First-principles data

With PBEsol, we obtain for a neutral O vacancy defect (next to 2 Ga and 1 Ta) in GaTaO4 (space group Pnc2, orthorhombic) (24-atom host supercell, chemical potentials taken from the elemental phases) a formation energy of 4.9 eV.
With r²SCAN, we obtain for Ti4W (0 0 1) (space group P2_1/m, monoclinic) (t_film = 13.8 Å) a density of states within about 0.2 eV of the Fermi level of 1.310 states/eV per atom.
Calculations on Rb2PdSSe (space group Imm2, orthorhombic) with mBEEF (remark: doubtful: it includes the strain energy of another functional's geometry) yield a formation energy of -1.0 eV per atom.
Calculations on a substitutional Zn impurity at the Au site in LiAuP2 (space group Cc, monoclinic) (1 of 10 replaced) with PBEsol yield a substitution energy of 0.7 eV.
With SevenNet-0 (machine-learned potential), we obtain for ordered Ba2.5Sr0.5S2O (space group C2/m, monoclinic) a shear modulus (Hill average) of 25.02 GPa, a Young's modulus (Hill average) of 64.17 GPa, a highest zone-centre vibration of the computed cell of 256.7 cm⁻¹, a Poisson's ratio (Hill average) of 0.282, a longitudinal speed of sound in a polycrystal of 4.285 km/s and a transverse speed of sound in a polycrystal of 2.359 km/s.
Calculations on a neutral Sr interstitial in Sr2CaAg2Al7 (space group C2/m) (36-atom cell) with HSE06 yield a density of states within about 0.4 eV of the Fermi level of 0.325 states/eV per atom.
Calculations on a neutral Ge vacancy defect (site 2 of 3) in Sn3Ge3Si8 (space group R3m, rhombohedral) (42-atom host supercell, chemical potentials taken from the elemental phases) with HSE06 (remark: doubtful: it includes the strain energy of another functional's geometry) yield a formation energy of 2.2 eV.
With PET-OMAD-S+D3(BJ) (machine-learned potential), we obtain for Sr3Al2As4 (space group C2/c, monoclinic) a volume of 25 Å³ per atom.